We ran DFT-PBE on Cs₂NiO₂ [No. 139] and found that its density is 4.31 g/cm³, its energy relative to competing phases is -64 meV per atom and its atomization energy per atom is 3.62 eV atom⁻¹. We ran DFT (r2SCAN) on ThCo2Sn2 [P4/nmm] and found that its maximum local magnetic moment is 1.35 Bohr magnetons, its saturation magnetic polarisation J_s is 0.00 T and its magnitude of the spin polarisation P at the Fermi energy is 0.0 %.